Simulation summary

According to r2SCAN+SOC, Ga₅N₃P₂ (R3m, No. 160) (remark: doubtful: it includes the strain energy of another functional's geometry) has a formation energy per atom of -0.33 eV/atom.
At the revM06 level, rhombohedral InSe (at 4 GPa) shows a theoretical Eg of 2.66 eV. In experiments on InSe (γ, R3m) at ambient pressure, the band gap is 1.25 eV (single crystal, 298 K, PL peak energy, exfoliated multilayer flake about 20 nm thick, photoluminescence).
According to PBEsol, Cd₈SeTe₇ (P4̄m2, No. 115) (remark: doubtful: two programs disagree under PBEsol) has a static dielectric constant ε0 of 12.1.
At the LC-ωPBE+SOC level, Sr₂PdTeO₆ (C2/m, No. 12) shows a theoretical Eg of 8.91 eV.